First-principles data

At the rev-vdW-DF2 level, the reaction Ni(dmap)2* → Ni(CH3N(CH3)CH2C(CH3)O)(dmap)* + H* on Al/Ni-terminated NiAl(110) precovered with 1.8 dmap per nm² (1.64 nm² cell, dmap: 1-dimethylamino-2-propoxide) (remark: the barrier may be too high, as the path starts above the reactants' lowest state; the layer rearranges into a higher form than its reference, and a lower one may exist; the search may have missed a lower arrangement of the layer) shows a C-H bond length in the transition state (breaking bond) of 2.17 Å, a rigid-slab imaginary frequency at the first-order saddle point, given as a positive number of 311 cm-1, a net Bader charge of the adsorbate at the transition state of 0.07 e and a ZPE correction to E_a,fwd of -0.19 eV. According to rev-vdW-DF2, the reaction CH3CH2OH* → CH3CHOH* + H* on Ru(0001) precovered with 1.3 dmbd per nm² (1.59 nm² cell, dmbd: 2,3-dimethylbutadiene) has a C-H bond length in the transition state (breaking bond) of 1.50 Å, a rigid-slab imaginary frequency at the first-order saddle point, given as a positive number of 921 cm-1, a net Bader charge of the adsorbate at the transition state of -0.17 e and a ZPE correction to E_a,fwd of -0.16 eV.